Compound  System  Method  Remark  Activation energy of the reaction from the adsorbed state, from the local Arrhenius slope at 250 °C [eV]  log10 of the forward rate constant from the adsorbed state (s⁻¹) at 250 °C  log10 of the rate constant of the reverse reaction in s⁻¹ at 250 °C  log10 of the reaction probability per surface collision at 250 °C
H-capped silicon (100)-(2×1) surface, one H on each atom of the dimers  reaction [C4H10O3P]* + Ru(tmm)(CO)3 → [C4H10O3P]Ru(tmm)(CO)2* + CO (Ru(tmm)(CO)3 = tricarbonyl(trimethylenemethane)ruthenium) at a full inhibitor layer of butylphosphonic acid (bound by BuPO3H2 + H* → PC4H10O3* + H2; 5.1 per nm²), less one molecule per cell,, cell footprint 1.18 nm², gas pressure set to 10 Pa  transition-state theory on optB88-vdW//r2SCAN+rVV10  not checked against measurements; from a constrained structure, not a true saddle; with estimated vibrations  2.20  -6.8  10.6  -17.8